Calculated properties

1. GeSi3 (P-4m2), Gd on Ge's site, an ordered alloy: DD-RSH-CAM (remark: may be too deep; a less sure level; this method missed its lab check; 4f levels left out) transition level ε(+1/0) measured from the VBM 0.15 eV, transition level ε(+1/0) measured down from the CBM 0.75 eV
2. the reactant complex of the gas-phase protolysis TiF4 + H2O2 → Ti(OOH)F3 + HF, singlet: ωB97X-D3(BJ) interatomic distance R(Ti-F) for the bond cleaved during the reaction 1.78 Å, Ti–F Mayer BO (bond cleaved in the reaction) 0.85, interatomic distance R(H-O) for the bond cleaved during the reaction 0.98 Å, H–O Mayer BO (bond cleaved in the reaction) 0.95, Ti–O distance (bond formed in the reaction) 2.33 Å, bond order (Mayer) of the Ti–O bond formed on going from reactants to products 0.29